Calculated properties

[one-shot HSE06 on r²SCAN+rVV10 orbitals and geometries] vacuum-separated Hf0.5Zr0.5O2 (001) slab containing 6 cation layers and constructed from the monoclinic structure (space group P21/c), Hf and Zr in alternate planes, 2×1 cell, bare, doped with 1 La for Hf and 1 F for O per 53 Å² cell, dopants in the second cation layer at the face with the lower vacuum level before doping (remark: not checked against measurements): solution energy (taking up hexagonal La2O3 and HF and giving off monoclinic HfO2 and H2O) = -0.821 eV per La